First-principles data

Crystal & System & Method & Remark & Hf-177 isotropic HFCC [MHz] & ¹⁷⁷Hf anisotropic hyperfine parameter b (A∥ = a + 2b) [MHz] \\
\hline
m-HfO₂ & Sn(Hf)-Sr(Hf) associate, charge -1, spin 1/2, about C1 symmetry, nucleus: Hf with 7 O at 2.04 to 2.21 Å, 2.17 Å from the atom with the most spin & PBEsol on HSE06 geometries & this charge is never the stable one; the isotropic part lacks core polarization & -8.60 & -0.40 \\